PdNiSi2 (#11), (001) slab, 11.7-Å-thick slab by PBEsol (remark: doubtful: the k-mesh, or the interpolation on it, may be too coarse) → average DOS within approximately ±0.2 eV of the Fermi level 0.407 states/eV per atom